Computed values

When the reaction C2H5O* → C2H4O + H* at a full inhibitor layer of ethanol (bound by EtOH + OH* → C2H5O* + H2O; 3.4 per nm²) on a-WO₃ with 4.1 OH/nm² (W native oxide model) (surface cell area 1.46 nm²) is calculated with transition-state theory on HSE06-D3(BJ)//r²SCAN+rVV10 (remark: r2SCAN+rVV10 missed its lab check on layers' densities and losses; its electronic state is in doubt; may be too low, as electrons probably enter the slab's coarsely sampled conduction band; one patch of a glass that a learned potential made; with estimated vibrations), the log10 of the forward rate coefficient in s⁻¹ at 250 °C is -9.1.
We ran transition-state theory on optB88-vdW//r²SCAN+rVV10 on the reaction C4H9S* → C4H9* + S* at a full inhibitor layer of butanethiol (bound by BuSH → C4H9S* + ½ H2; 6.1 per nm²) on clean (111) facet of Cu (surface cell area 1.48 nm²) (remark: r2SCAN+rVV10 missed its lab check on layers' densities and losses) and found that its log10 of the forward rate coefficient in s⁻¹ at 250 °C is -0.3.
We ran transition-state theory on rev-vdW-DF2//r²SCAN+rVV10 on the reaction C7H5O2* + H* → C6H6 + CO2* at a full inhibitor layer of benzoic acid (bound by PhCOOH + NH2* → C7H5O2* + NH3; 4.3 per nm²) on a-Si₃N₄ slab terminated by NH₂ (4.3 nm⁻²) and NH (4.3 nm⁻²) (surface cell area 1.16 nm²) (remark: r2SCAN+rVV10 missed its lab check on layers' densities and losses; its edge-sharing tetrahedra may be unusually reactive; one patch of a glass that a learned potential made; the slab has a lower form; with estimated vibrations) and found that its log10 of the forward rate coefficient in s⁻¹ at 250 °C is -21.2.